cubic Ce (cerium) (space group #225), neutral C<sub>i</sub> defect, 27-atom cell
functional: DFT-PBEsol
displacement d<sub>max</sub> of the most displaced host atom: 0.072 Å

delta-titanium hydride, neutral N<sub>i</sub> defect, 48-atom cell
functional: DFT-PBEsol
displacement d<sub>max</sub> of the most displaced host atom: 0.143 Å

monoclinic Al<sub>2</sub>CS (space group #8), neutral Vac<sub>Al</sub> defect (4-fold site), under -1.6% of biaxial strain in the (11-20) plane (on the ordered crystal's own axes), 32-atom cell
functional: DFT-PBEsol
displacement d<sub>max</sub> of the most displaced host atom: 0.250 Å

BiSeBr (space group Pnma), neutral H interstitial, 24-atom cell
functional: PBE+D3(BJ)
displacement d<sub>max</sub> of the most displaced host atom: 0.494 Å

scheelite-type hafnium germanate, neutral O<sub>i</sub> defect, 24-atom cell
functional: DFT-PBEsol
displacement d<sub>max</sub> of the most displaced host atom: 0.555 Å

rhombohedral Mn<sub>3</sub>MgLi<sub>2</sub>O<sub>8</sub> (space group #166), neutral H<sub>i</sub> defect, 28-atom cell
functional: DFT-PBE
displacement d<sub>max</sub> of the most displaced host atom: 0.968 Å

GeBiSbTe4 (space group C2/m, No. 12), neutral O at an interstitial site, periodic cell with 42 atoms
functional: rVV10
displacement d<sub>max</sub> of the most displaced host atom: 0.513 Å

B1 potassium iodide, neutral I<sub>i</sub> defect, 32-atom cell
functional: DFT-PBEsol
displacement d<sub>max</sub> of the most displaced host atom: 0.519 Å